Q: What does r2SCAN meta-GGA give for Ca2Ni4Sb3As (P-4m2)?
A: The ħω_p (intraband, unscreened) is 3.89 eV, the minimum principal-axis bare plasma energy ħω_p,min is 2.93 eV, the lowest-energy plasmon is 15.55 eV, the plasmonic quality factor −ε1/ε2 at 633 nm is 0.37, the solar absorptivity of the opaque material is 42 % and the visible transmittance T_vis at a film thickness of 10 nm is 47 %.

Task: estimate the r2SCAN meta-GGA result for Pd8Ga2Al (Immm).
Answer: plasma frequency ωp 4.73 eV, rms band velocity at the Fermi level 6.36 ×10⁵ m/s, ρ0λ product 15.0 ×10⁻¹⁶ Ω m², smallest principal plasma frequency 4.25 eV, maximum Drude plasma frequency 5.08 eV and resistivity–mean free path product along the best axis 13.7 ×10⁻¹⁶ Ω m²